Simulation summary

## AlB2-type MgB$_2$ (P6/mmm, no. 191), point defect $\mathrm{Al_{B}}$, 1-in-16 replacement
DFT (LDA) results
substitution energy E$_{sub}$: 2.72 eV